Calculated properties

MS0 run on Cd2Ba [Imma, #74] finished: average DOS within approximately ±0.2 eV of the Fermi level = 0.705 states/eV per atom